With HSE06, we obtain for Ti on Hf's site in HfO2 [Pca21] (charge +2, spin 1, about C1 symmetry, nucleus: Ti with 7 O at 1.91 to 2.25 Å, part of the defect, 2.25 Å from the atom with the most spin) (remark: transition-metal guests' couplings missed their lab check; a lower, rearranged state exists; much of the isotropic part may be the PAW potential's error; the electron may be partly the host's own; the orbital term is left out, and may be large) a ⁴⁷Ti Fermi contact term a_iso of 3.37 MHz.